[r²SCAN] tetragonal hafnium silicate (I41/amd), H_i-N_O, C1-symmetric defect with net charge +2: H···A distance (A = nearest acceptor faced by the defect H, here O) = 1.968 angstrom, d(N–H) at the defect = 1.029 angstrom, net integrated spin magnetization = 0 μ_B